Simulation summary

At the LAK on r2SCAN geometries level, a Zn atom (bonded to 4 O; 3.93 Å from the defect) at an O vacancy holding two H (charge +2; as one H on metal and a hydroxyl; the missing O was bonded to 2 Ga and 1 Zn; nearest metals Ga at 1.7 Å, Ga at 1.9 Å, In at 4.0 Å, Ga at 4.0 Å and Zn at 4.2 Å) in amorphous InGaZnO4 of low density (5.24 g/cm³) (remark: such values missed their lab check; a learned potential made the glass) shows a quadrupole coupling C_Q of ⁶⁷Zn of 27.5 MHz.